Simulation summary

| Formula | System | Method | Remark | net charge on Si from ground-state IAO population analysis [e] |
|---|---|---|---|---|
| nitrided SiO2 layer on (110)-oriented Si | Si atom (bonded to 3 O at 1.61 to 1.64 Å and 1 N at 1.74 Å; 4.3 Å into the amorphous SiO2 from the interface) in a stack | DFT-HSE06 | one small model of the interface | 1.77 |